r2SCAN meta-GGA predicts that ScTi$_3$C$_3$N (R3m) has a volumetric mass density of 4.73 g/cm^3, an energy relative to competing phases of 86 meV per atom, a cohesive energy (E$_{coh}$) of 6.91 eV/atom and a total DOS at the Fermi energy of 0.15 per eV per atom.
r2SCAN+rVV10 gives LiB$_{38}$N$_{38}$ (P-3) a volumetric mass density of 2.34 g/cm^3, an energy relative to competing phases of 19 meV per atom and a cohesive energy (E$_{coh}$) of 6.87 eV/atom.
r2SCAN meta-GGA predicts that La3NTe3 (I4132) has a volumetric mass density of 6.02 g/cm^3, an energy relative to competing phases of 409 meV per atom and a cohesive energy (E$_{coh}$) of 4.84 eV/atom.
DFT (PBEsol) predicts that ScTa$_3$C$_3$ (Cmcm) has a volumetric mass density of 11.75 g/cm^3, an energy relative to competing phases of 37 meV per atom and a total DOS at the Fermi energy of 0.36 per eV per atom.
r2SCAN+rVV10 predicts that arsenic dioxide (Pnma) has a volumetric mass density of 4.42 g/cm^3, an energy relative to competing phases of -6 meV per atom and a cohesive energy (E$_{coh}$) of 4.20 eV/atom.
DFT (PBEsol) predicts that L10 PtZn (P4/mmm) has a volumetric mass density of 15.50 g/cm^3, an energy relative to competing phases of -86 meV per atom and a total DOS at the Fermi energy of 0.22 per eV per atom.
r2SCAN meta-GGA gives Hf2Ti10Mo4N15 (I4/mmm) a volumetric mass density of 7.59 g/cm^3, an energy relative to competing phases of 62 meV per atom, a cohesive energy (E$_{coh}$) of 6.52 eV/atom and a total DOS at the Fermi energy of 0.44 per eV per atom.
r2SCAN meta-GGA gives Zr$_9$Be$_8$PbSi$_8$Bi (P-3m1) a volumetric mass density of 5.80 g/cm^3, an energy relative to competing phases of 27 meV per atom, a cohesive energy (E$_{coh}$) of 5.30 eV/atom and a total DOS at the Fermi energy of 0.24 per eV per atom.